Computed values

crystal, system, theory, remark, shortest bond length Cu-Cu [Å], longest bond length Cu-Cu [Å], bond length Cu-Mo (to the adsorbate) [Å]
pristine copper (110) substrate, "surface Cu atom (bonded to 11 Cu, and to Mo of the adsorbate; 1.1 Å below the adsorbate-free surface's top heavy atom) beside the adsorbed product of the step MoO2Cl2 → MoO2Cl* + Cl*, coverage 0.93 per nm²", r2SCAN+rVV10, not fully relaxed in its magnetic state; the product may have lower forms, 2.49, 2.60, 2.64